r2SCAN+rVV10 run on amorphous SiO2 surface with an OH density of 4.1 nm⁻², (cyclopentadienyl)tris(dimethylamido)hafnium adsorbed on a full inhibitor layer of butyltrihydroxysilane (bound by Si(nBu)(OH)3 + H* → SiC4H11O2* + H2O; 2.8 per nm²), less one molecule per cell,, 1.45 nm² of surface per supercell (remark: not checked against measurements; a better pose may have been missed; one patch of a glass that a learned potential made; the slab has a lower form) finished: molecular adsorption energy (negative if bound) = -0.82 eV
r²SCAN run on amorphous indium zinc oxide with an atomic In:Zn ratio of 1:3, Zn atom (bonded to 4 O; 2.35 Å from the defect) at interstitial H (charge -1; as a hydroxyl; nearest metals Zn at 2.3 Å, Zn at 2.3 Å, Zn at 2.4 Å, Zn at 2.5 Å and Zn at 2.7 Å) (remark: not checked against measurements; a learned potential made the glass; it may ionize in a larger cell; metals trap two of the electrons, and in HSE06 such forms are almost never as stable as charge +1; includes a lasting rearrangement of the glass; without the cell's charged background, about 0.2 eV higher per unit of positive charge; with the core hole its sign may differ) finished: initial-state Zn 1s binding-energy shift (relative to its element's mean in the defect-free film) = -0.10 eV, initial-state Zn 1s binding-energy shift (relative to the same atom without the defect) = -0.01 eV